At the HSE06 level, hexagonal Ni7Co (P-6m2) (remark: doubtful: the run may have ended in a false, metastable or unconverged electronic or spin state) shows a D(E) averaged from about 0.4 eV below to about 0.4 eV above EF of 0.524 states/eV per atom, a spin polarization around the Fermi energy of -63.81 % and a maximum site-projected spin moment of 2.310 μB.
At the HSE06 level, a neutral gold-on-indium antisite defect (AuIn) (site 4 of 4) in orthorhombic Sn2In6Ag3Au5 (Pmm2) (32-atom cell) shows a D(E) averaged from about 0.4 eV below to about 0.4 eV above EF of 0.295 states/eV per atom.
At the PBEsol level, a bismuth dopant on a titanium site (BiTi) in ZnTi2N MAX phase (25% Bi) shows a D(E) averaged from about 0.4 eV below to about 0.4 eV above EF of 0.459 states/eV per atom.
According to HSE06, Y3Ru3Zn8 (C2/m) has a D(E) averaged from about 0.4 eV below to about 0.4 eV above EF of 0.462 states/eV per atom.